When K4Sr2As2O (space group I4/mmm) is calculated with r²SCAN+rVV10, the magnetization M is 0.00 μ_B/atom.
We ran DFT-r2SCAN on LiN (space group R3̄m) and found that its magnetization M is 0.00 μ_B/atom.
We ran r²SCAN+rVV10 on In₃GaSb₂Se₄ (space group R3m) and found that its magnetization M is 0.00 μ_B/atom.
We ran rev-vdW-DF2 on La₂GeI₂ (space group R3̄m) and found that its magnetization M is 0.00 μ_B/atom.
We ran DFT-r2SCAN on CuAlTe₂ (copper aluminium ditelluride) (space group I4̄2d) and found that its magnetization M is 0.00 μ_B/atom.
When MnRhBe₂ (space group Fm3̄m) is calculated with DFT-r2SCAN, the magnetization M is 0.83 μ_B/atom.
When Cd2SnSe4 (space group I-4) is calculated with DFT-HSE06, the magnetization M is 0.00 μ_B/atom.
We ran r²SCAN+rVV10 on Be2(SCN)2S (space group P-3m1) and found that its magnetization M is 0.00 μ_B/atom.
When LiAgO (space group P6̄m2) is calculated with DFT-r2SCAN, the magnetization M is 0.00 μ_B/atom.
We ran r²SCAN+rVV10 on SbCl₃ (antimonous chloride) (space group P6₃/mmc) and found that its magnetization M is 0.00 μ_B/atom.
When NaCaP (space group Pnma) is calculated with DFT-PBEsol, the magnetization M is 0.00 μ_B/atom.
When Na₁₁Li(PO₄)₄ (space group P4̄2₁c) is calculated with DFT-r2SCAN, the magnetization M is 0.00 μ_B/atom.